Q: What does PBE0 give for Sn2Si5C (space group I-4) (+1.2% biaxial strain in the (001) plane)?
A: The calculated bandgap is 1.36 eV.

Task: estimate the r2SCAN+rVV10 result for BaGe4O9 (space group P321) (+1.6% biaxial strain in the (11-20) plane).
Answer: energy difference ΔE with respect to the unstrained lattice 3.698 meV atom⁻¹ and mean in-plane stress σ_∥ (positive = tensile) 2.791 GPa

Task: estimate the MS0 result for PtIr5Al6 (space group No. 65) (remark: doubtful: it includes the strain energy of another functional's geometry).
Answer: E_form -1.01 eV/atom

Task: estimate the r²SCAN result for Rb2AgBiBr6 (space group Fm-3m) (-2% uniaxial strain along [111]).
Answer: unit-cell parameter a 11.26 Å, density 4.499 g cm⁻³, mean NN distance 3.022 Å, shortest Ag nearest-neighbour distance 2.787 Å, maximum distance from Ag to its first-shell neighbors 2.787 Å and ⟨ε_⊥⟩ 0.772 %